According to r2SCAN, an K atom dissolved interstitially in amorphous HfSiO₄ (charge +1, mean over cells' lowest sites) (remark: a learned potential made the glass) has a Bader charge of K of 0.91 e and a net spin moment of 0.0 μB.